Calculated properties

## AgNCO (space group P2$_{1}$/m)
HSE06+D3(BJ) results
calculated energy band gap: 4.4 eV

## Bi$_{3}$SbSe$_{2}$Te$_{4}$ (space group Pm), +1% biaxial strain in the (010) plane
GW (G₀W₀@r2SCAN) results
calculated energy band gap: 0.6 eV

## Cd$_{8}$Se$_{5}$STe$_{2}$ (space group F222)
PBEsol results
calculated energy band gap: 0.0 eV

## laitakarite (Bi4Se3) (space group R-3m), -1.2% uniaxial strain along [11-20]
r2SCAN+D3(BJ)-ATM results
calculated energy band gap: 0.0 eV